First-principles data

## HfZrAuC (R3m)
r2SCAN results
width of hyperbolic range: 0.00 eV
mean interband ε2 from 800 to 2500 nm: 36

## La2Pt2In (P4/mbm)
r2SCAN results
width of hyperbolic range: 0.00 eV
mean interband ε2 from 800 to 2500 nm: 37

## TiTa4W (C2/m)
r2SCAN results
width of hyperbolic range: 0.00 eV
mean interband ε2 from 800 to 2500 nm: 47

## Ta2NbAu (P4/mmm)
r2SCAN results
width of hyperbolic range: 0.00 eV
mean interband ε2 from 800 to 2500 nm: 45

## Sr2Rh4CuSn3 (P-4m2)
r2SCAN results
width of hyperbolic range: 0.00 eV
mean interband ε2 from 800 to 2500 nm: 38

## Ti3Ta2Mn3 (Immm)
r2SCAN results
width of hyperbolic range: 0.00 eV
mean interband ε2 from 800 to 2500 nm: 38

## CaZn3 (R-3m)
r2SCAN results
width of hyperbolic range: 0.00 eV
mean interband ε2 from 800 to 2500 nm: 49

## Sc4Rh2AuIn (R-3m)
r2SCAN results
width of hyperbolic range: 0.00 eV
mean interband ε2 from 800 to 2500 nm: 22